Computed values

According to GGA-PBEsol, trigonal Pt₃Au₂ (P-3m1) has a C33 of 323.2 GPa, a C44 of 25.61 GPa, a Drude plasma energy ħω_p averaged over directions of 6.889 eV, an intraband plasma energy for polarisation parallel to the basal plane of 7.310 eV, a ħω_p,c of 5.957 eV and a mean ρ0 × λ over crystal directions of 6.285 10⁻¹⁶ Ω m².